{"compound": "PtSe₄W", "space_group": "No. 12", "method": "r2SCAN+rVV10", "formation enthalpy [eV per atom]": -0.25}
{"compound": "Nb₁₀Si₇", "space_group": "No. 162", "method": "r²SCAN", "formation enthalpy [eV per atom]": -0.67}